Formula	Space group	System	experimental value	Theory	Remark	Result
a-In–Ga–Zn–O with cation ratio In:Ga:Zn = 1:2:1	-	H atom (neighbours Ga at 1.58 Å (which has 3 O), Ga at 1.98 Å (4 O); nearest O at 2.35 and 2.54 Å) at an O vacancy holding one H (charge -1; as H on metal; the missing O was bonded to 3 Ga; nearest metals Ga at 1.4 Å, Zn at 2.0 Å, Ga at 2.3 Å, Zn at 3.0 Å and Ga at 3.2 Å)	-	DFT (r2SCAN)	such values missed their lab check, which had only other elements; a learned potential made the glass; metals trap two of the electrons, and in HSE06 such forms are almost never as stable as charge +1	C_Q (e²qQ/h) of ²H 0.071 MHz; electric field gradient asymmetry parameter 0.32
the reaction Ti(CH3CH(CH3)O)3(NH)* → Ti(CH3CH(CH3)O)3* + NH* on N/Ti-terminated TiN(100)	-	-	-	rev-vdW-DF2	this method puts whole depositions too far uphill	ΔE of reaction with adsorbates at infinite separation 1.85 eV
amorphous organosilicate dielectric (SiCOH) averaging 0.67 methyl groups per silicon atom (simulated as Si27C18O45H54)	-	reaction Si-CH3 + NH3 → Si-NH2 + CH4 of one molecule with one Si-CH3 bond, for one representative 1.83 Å Si–C bond, attacked Si coordinated by 3 O and 1 C, leaving C by 3 H and 1 Si, at 108°, 111° and 113° to the breaking bond	-	r2SCAN+rVV10	barely checked against measurements; the glass is a bond-switching model; probably about 0.2 eV too low, to judge by coupled cluster on molecules	reaction barrier measured from the free molecule and the empty glass 2.25 eV; transition-state energy above the molecule's lowest state beside the bond 2.55 eV
Hf0.5Zr0.5O2:Al,W (6.25 and 3.12 cat%, respectively) in the monoclinic P21/c phase	-	σ = 0, single SQS configuration, Zr15Hf14Al2WO64	-	r2SCAN+rVV10	-	beta angle of the monoclinic unit cell 98.9 deg; cell volume normalised by the number of cation sites 34.30 Å3
CdCu2 Laves phase	P63/mmc	-	a = 4.96, c = 7.98 Å (C14)	DFT (r2SCAN)	-	length of lattice vector a 4.973 Å; c lattice constant 8.002 Å
gas-phase reaction SnMe(OMe)3 → Sn(OMe)3 + Me	-	-	-	ωB97M(2)//PBE0-D3(BJ)	-	bond dissociation enthalpy at 298 K 290.7 kJ mol⁻¹
RuSc3C4	C2/m	r2SCAN-relaxed structure, b < c < a	-	HSE06 + Boltzmann transport with a constant mean free path	the same calculation in r2SCAN missed its lab check; the mean Hall coefficient's sign depends on the scattering that is assumed; so anisotropic that a polycrystal's value can lie far from the mean	orientationally averaged weak-field ordinary Hall coefficient at 295 K -5.41 ×10⁻¹⁰ m³/C
silicon dangling bond with three oxygen back bonds near the interface between SiO2 and the polar surfaces of 4H-SiC	-	4.6 Å into the amorphous SiO2 from interface 1, the Si face, (0001), of 4H-SiC against SiO2, total charge 0, reaction: Si• + H2O → Si-OH + H	-	hybrid DFT (HSE06)	one path at one site in one model; a higher saddle may be missing; not checked against measurements	saddle-point energy relative to the neutral dangling bond and H2O at infinite separation 0.59 eV
layered hexagonal (held flat) Al0.67Sc0.33N with Mg on 8.33% of the cation sites and Hf on 8.33% of the cation sites	-	stress-free, one quasi-random Al24Sc16Hf4Mg4N48 cell	-	DFT (r2SCAN)	not checked against measurements	relative energy (wurtzite phase = 0) 30.9 meV per formula unit
amorphous oxide of In and Zn in the atomic ratio 1:1	-	O atom (neighbours Zn at 1.91 Å (which has 4 O), Zn at 2.00 Å (4 O), In at 2.11 Å (6 O); 2.09 Å from the defect) at an O vacancy holding one H (charge +1; as H on metal; the missing O was bonded to 1 In and 3 Zn; nearest metals Zn at 1.7 Å, In at 2.2 Å, Zn at 2.4 Å, Zn at 2.5 Å and In at 3.3 Å)	-	DFT (r2SCAN)	such values missed their lab check; a learned potential made the glass	¹⁷O NMR quadrupolar coupling parameter C_Q 3.77 MHz; electric field gradient asymmetry parameter 0.72
the second intermediate in the aqueous cleavage of the Si-N bond of SiF3-NH2 (a cluster model of silicon nitride) by HF	-	3 further explicit waters, etchant at 1 mol/L, associative path; at this point: adduct	-	ωB97M-V/SMD//B3LYP-D4	-	WBI of the Si–N bond to the leaving group 0.49; intrinsic atomic orbital partial charge on the central silicon atom 2.07 e; leaving N atom charge (IAO) -0.79 e
amorphous Ga2O3	-	O atom (bonded to 3 Ga; 3.72 Å from the defect) at interstitial H (charge -1; as a hydroxyl; nearest metals Ga at 2.6 Å, Ga at 2.6 Å, Ga at 2.8 Å, Ga at 2.9 Å and Ga at 3.1 Å)	-	LAK on r2SCAN geometries	such values missed their lab check; a learned potential made the glass; metals trap two of the electrons, and in HSE06 such forms are almost never as stable as charge +1; includes a lasting rearrangement of the glass	¹⁷O NMR quadrupolar coupling parameter C_Q 5.87 MHz
amorphous In-Ga-Zn oxide (In:Ga:Zn = 2:2:1)	-	O atom (bonded to 1 In and 2 Ga at 1.88 to 2.11 Å), defect-free, quenched sample 7	-	HSE06 on r2SCAN geometries	such values missed their lab check; a learned potential made the glass	¹⁷O NMR quadrupolar coupling parameter C_Q 4.73 MHz
the reaction Ti(N(CH3)2)Cl2* → TiCl2* + N(CH3)2* on Al-terminated Al3Ti(110)	-	-	-	r2SCAN+rVV10//rev-vdW-DF2	the same calculation in rev-vdW-DF2 missed its lab check; may include the slab's own magnetism	activation energy from the adsorbed reactant 0.85 eV
wurtzite GaN	P63mc	Se on N's site, charge +1	-	DFT-PBEsol	-	on-site IFC of Se (softest axis) 16.6 eV/Å²; intermediate principal value of the onsite force-constant tensor Φii of the selenium atom 16.6 eV/Å²; on-site spring constant k_max of selenium in the direction of greatest stiffness 17.1 eV/Å²
one Ga atom on free-standing monolayer 1T-TiS2 with two S vacancies, one in each face and as close as they can be	-	where it lands	-	r2SCAN+rVV10	the spin state depends on the k-mesh	Hirshfeld spin moment of Ga 0.00 μB; M_tot 5 μB
gas-phase dissociation Al(nPr)Cl2⁻ → Al(nPr)Cl + Cl⁻	-	-	-	ωB97M-V//ωB97X-D3(BJ)	not checked against measurements	energy change on dissociation at 0 K 2.30 eV
C	Fd-3m	Zr_C defect, in the q = 0 charge state	-	DFT (r2SCAN)	such values missed their lab check	initial-state C 1s core-level binding-energy shift relative to the perfect crystal, averaged over 3 atoms 1.9 Å from the defect center -1.97 eV; initial-state C 1s BE shift vs. pristine bulk (one atom, 2.1 Å from defect center) -2.06 eV; initial-state C 1s core-level binding-energy shift relative to the perfect crystal, averaged over 3 atoms 2.3 Å from the defect center 0.61 eV; initial-state C 1s core-level binding-energy shift relative to the perfect crystal, averaged over 3 atoms 2.6 Å from the defect center 0.68 eV; initial-state C 1s core-level binding-energy shift relative to the perfect crystal, averaged over 5 atoms 2.7 Å from the defect center -0.01 eV
bilayer of a-HfO2 on top of a-InGa3Zn2O8	-	O atom (bonded to 1 Ga at 1.86 Å, 1 Zn at 1.99 Å and 2 In at 2.32 to 2.37 Å; 3.1 Å from the defect's centre; 3.1 Å into the amorphous InGa3Zn2O8 from the interface) at C on O's site with added H (charge +3; 0.7 Å into the amorphous InGa3Zn2O8 from the interface) in a stack	-	PBEsol ΔSCF on HSE06 geometries	atoms' shifts narrowly missed their lab check; one small model of the interface; includes a wider rearrangement of the stack; atoms move off their sites; a lower structure may be missing	O 1s BE shift vs. the same atom without the defect 0.43 eV; O 1s initial-state shift referenced to the same atom without the defect 0.52 eV; final-state component of the O 1s CLS vs. the same atom in the defect-free cell -0.09 eV
CH3C(C)CH2 adsorbed on Al-terminated γ-TiAl(110)	-	-	-	r2SCAN+rVV10//rev-vdW-DF2	the same calculation in rev-vdW-DF2 missed its lab check; the slab's lower magnetic state isn't used	reaction energy of formation from gaseous CH4 and gaseous H2 4.02 eV
reaction Rh(hfac)(CO)* → Rh(hfac)* + CO* on Rh(111)	-	hfac: hexafluoroacetylacetonate	-	rev-vdW-DF2	this method missed its lab check	activation energy from the adsorbed reactant 0.46 eV
Ta3Sb	Pm-3n	r2SCAN-optimized geometry	-	DFT (r2SCAN)	-	average Fermi velocity 4.11 ×10⁵ m/s
bare ruthenium(0001)	-	reaction Ru(PhEt)(Et-chd) → Ru(PhEt)* + Et-chd* (Ru(PhEt)(Et-chd) = (1-ethyl-1,4-cyclohexadiene)(ethylbenzene)ruthenium) at a full inhibitor layer of bis(dimethylamino)dimethylsilane (bound by SiMe2(NMe2)2 → SiC6H17N2* + ½ H2; 1.9 per nm²), less one molecule per cell,, 1.57 nm² supercell	-	r2SCAN+rVV10	-	reacting Ru-C distance at the transition state, shortest of 5 2.24 Å; longest reacting Ru–C distance at the TS (of 5) 3.22 Å; d(Ru–Ru) of the reacting atoms at the TS 2.79 Å
amorphous InGaZnO4	-	O atom (bonded to 2 In, 1 Ga and 1 Zn; 3.08 Å from the defect) at an O vacancy (charge 0; the missing O was bonded to 1 In, 1 Ga and 1 Zn; nearest metals In at 1.4 Å, Ga at 1.6 Å, Zn at 2.3 Å, Zn at 2.8 Å and Zn at 3.0 Å)	-	LAK on r2SCAN geometries	such values missed their lab check; a learned potential made the glass	¹⁷O NMR quadrupolar coupling parameter C_Q 2.76 MHz